DFT results

Task: estimate the GFN1-xTB (tight binding) result for GeSi4C5 in R3m.
Answer: effective mass of electrons 0.55 m_e

Task: estimate the PBE result for Pb2HfZrO6 in R3m (+2.4% biaxial strain in the (11-20) plane).
Answer: effective mass of electrons 0.39 m_e

Q: What does PBE give for Mg2Zn3O5 in R3m (at 8 GPa)?
A: The effective mass of electrons is 0.24 m_e.

Q: What does LDA give for Ga7AlN8 in Cm (-0.5% uniaxial strain along [010])?
A: The effective mass of electrons is 0.18 m_e.

Task: estimate the PBE result for Na2As2SnS6 in P-3.
Answer: effective mass of electrons 0.39 m_e

Q: What does PBEsol give for bismuth sodium titanate (NaBiTi2O6) in P4mm (remark: doubtful)?
A: The effective mass of electrons is 0.85 m_e.

Q: What does PBE give for Ag5Ti2F13 in C2/m (+1.5% biaxial strain in the (001) plane) (remark: doubtful)?
A: The effective mass of electrons is 3.35 m_e.

Q: What does PBE give for Ta2NbBiO10 in Amm2?
A: The effective mass of electrons is 1.09 m_e.

Q: What does MS2 give for Cd6HgSeTe6 in Cm?
A: The effective mass of electrons is 0.06 m_e.

Task: estimate the PBEsol result for SnGe2SiO8 in P2/m.
Answer: effective mass of electrons 0.26 m_e

Task: estimate the r2SCAN result for MoSeTe in P-6m2 (+2.25% biaxial strain in the (0001) plane) (remark: doubtful: the gap is so narrow that the bands may be inverted).
Answer: effective mass of electrons 0.65 m_e

Task: estimate the PBEsol result for YSc2InN4 in Cm (+1% uniaxial strain along [100]) (remark: doubtful).
Answer: effective mass of electrons 0.41 m_e

Task: estimate the PBE+D3(BJ) result for Mg2CdCaSe4 in Cm.
Answer: effective mass of electrons 0.20 m_e

Q: What does PBEsol give for Ca2TiSiO6 in Fm-3m (+4.5% biaxial strain in the (001) plane)?
A: The effective mass of electrons is 1.08 m_e.

Q: What does PBE give for Zr3HfO8 in Amm2 (-3% uniaxial strain along [100])?
A: The effective mass of electrons is 0.88 m_e.

Task: estimate the r2SCAN result for magnesium metasilicate (MgSiO3) in Cm.
Answer: effective mass of electrons 0.45 m_e

Q: What does PBE give for InGaAl2N4 in Pm (+1% biaxial strain in the (001) plane)?
A: The effective mass of electrons is 0.20 m_e.

Q: What does PBE give for β-lead(II) fluoride (+2.4% biaxial strain in the (001) plane)?
A: The effective mass of electrons is 0.73 m_e.

Task: estimate the PBE+D3 result for Cd5S4Se in R3m.
Answer: effective mass of electrons 0.11 m_e

Q: What does LDA give for rubidium cadmium chloride (RbCdCl3) in P6_3mc (on the lattice of RbCdBr3) (remark: doubtful: the cells may differ in a second way, such as a distortion that only some of them made, so their differences needn't come from the stated change)?
A: The effective mass of electrons is 0.40 m_e.

Q: What does GFN1-xTB (tight binding) give for ZrTi3O8 in P1 (-0.5% biaxial strain in the (001) plane) (remark: doubtful: it relaxed to a cell whose proportions differ from the given one's by over 8%)?
A: The effective mass of electrons is 1.80 m_e.

Task: estimate the PBEsol result for alpha-LiGaO2 in R-3m (-1.2% uniaxial strain along [11-20]).
Answer: effective mass of electrons 0.40 m_e

Q: What does PBE give for LiBi2NbO6 in Pm (+3% biaxial strain in the (010) plane) (remark: doubtful)?
A: The effective mass of electrons is 1.02 m_e.

Q: What does r2SCAN give for antifluorite sodium telluride?
A: The effective mass of electrons is 0.24 m_e.